crystal	system	functional	net IAO charge on the outer-sphere waters [e]
aqueous [TiF3(OH)(H2O)2]⁻	octahedral, doublet	ωB97M-V/SMD//B3LYP-D4 with 12 explicit outer waters	-0.15
aqueous-phase [Ti(C₂H₆O₇P₂)(H₂O)₄]+	octahedral, doublet, ligand bound by 2 phosphoryl O, protonated at alcohol O and phosphoryl O ×2; ligand, in any protonation state: 1-hydroxyethane-1,1-diphosphonate	ωB97M-V/SMD//B3LYP-D4 with 12 explicit outer waters	0.48
aqueous [Cr(C2HO4)(H2O)4]²⁺	octahedral, quartet, ligand bound by 2 carboxyl O, protonated at carboxyl O; ligand, in any protonation state: oxalate	ωB97M-V/SMD//B3LYP-D4 with 12 explicit outer waters	0.88
aqueous [TiCl3(OH)(H2O)2]⁻	octahedral, doublet	ωB97M-V/SMD//B3LYP-D4 with 12 explicit outer waters	-0.07
aqueous-phase [Rh(NH₃)₆]3+	octahedral, singlet	ωB97M-V/SMD//B3LYP-D4 with 12 explicit outer waters	0.34
[Ge(C₂H₂O₃)(OH)₄]2− in water	octahedral, singlet, ligand bound by 1 alcohol O and 1 carboxyl O; ligand, in any protonation state: glycolate	ωB97M-V/SMD//B3LYP-D4 with 12 explicit outer waters	-0.73
aqueous [Ce(H₂PO₂)(H₂O)₇]²⁺ ion	dodecahedral, doublet, ligand bound by 1 O; ligand, in any protonation state: hypophosphite	ωB97M-V/SMD//B3LYP-D4 with 12 explicit outer waters	0.42
aqueous [Co(C₂H₆NO)(H₂O)₄]²⁺ ion	octahedral, singlet, ligand bound by 1 alcohol O and 1 amine N; ligand, in any protonation state: ethanolamine	ωB97M-V/SMD//B3LYP-D4 with 12 explicit outer waters	0.46
[Ru(C₂H₃O₂)₃(H₂O)₃] in water	octahedral, doublet, ligand bound by 3 carboxyl O; ligand, in any protonation state: acetate	ωB97M-V/SMD//B3LYP-D4 with 12 explicit outer waters	0.00
[Pt(NH₃)(OH)₄(H₂O)] in water	octahedral, singlet	ωB97M-V/SMD//B3LYP-D4 with 12 explicit outer waters	-0.23
aqueous-phase [FeBr(H₂O)₅]+	octahedral, quintet	ωB97M-V/SMD//B3LYP-D4 with 12 explicit outer waters	0.35
[TeO(HO₂)(OH)₂]- (solvent: water)	seesaw, singlet, ligand bound by 1 O, protonated at O; ligand, in any protonation state: peroxide	ωB97M-V/SMD//B3LYP-D4 with 12 explicit outer waters	-0.44
[Hg(C₂H₃O₂)₂(H₂O)₄] in water	octahedral, singlet, ligand bound by 2 carboxyl O; ligand, in any protonation state: acetate	ωB97M-V/SMD//B3LYP-D4 with 12 explicit outer waters	-0.09
[Sn(SO₄)₂(H₂O)₂]2− in water	seesaw, singlet, ligand bound by 2 sulfuryl O; ligand, in any protonation state: sulfate	ωB97M-V/SMD//B3LYP-D4 with 12 explicit outer waters	-0.39
aqueous [Zn(C3H4N2)2(OH)(H2O)2]⁺	trigonal bipyramidal, singlet, ligand bound by 2 ring N, protonated at ring N ×2; ligand, in any protonation state: pyrazole	ωB97M-V/SMD//B3LYP-D4 with 12 explicit outer waters	0.14
aqueous-phase [Co(C₃H₄N₂)₂(OH)(H₂O)₃]+	octahedral, quartet, ligand bound by 2 ring N, protonated at ring N ×2; ligand, in any protonation state: pyrazole	ωB97M-V/SMD//B3LYP-D4 with 12 explicit outer waters	0.17